Calculations on the etch step (*Si)2(*SiH)Si• + COF2(g) → (*Si)2(*SiH)SiF + COF(g) (the dangling bond taking F from COF2) on hydrogen-passivated Si(100)-2×1 surface with one hydrogen atom on each dimer atom (in-plane cell area of 1.18 nm²) with r2SCAN+rVV10 (remark: not checked against measurements) yield an energy of adsorption before reaction (negative = favourable) of -0.23 eV, a reaction energy ΔEr (free reactants → free products) of -0.52 eV, a ΔE (separated reactants → adsorbed products) of -0.76 eV and an energy required to desorb the volatile reaction product of 0.24 eV.